DFT results

compound & space group & theory & electric field gradient (EFG) V$_{zz}$ at rubidium nuclei [×10²¹ V/m²] & EFG asymmetry (Rb) & size of the Rb NMR quadrupolar coupling C$_{Q}$ [MHz] & highest-frequency Rb NQR line [MHz] & electric field gradient (EFG) V$_{zz}$ at calcium nuclei [×10²¹ V/m²] & EFG asymmetry (Ca) \\
\hline
Br1 Ca1 Cl3 Rb2 & Immm & r²SCAN+rVV10 & -2.67 & 0.18 & 8.63 & 4.34 & 1.18 & 0.65 \\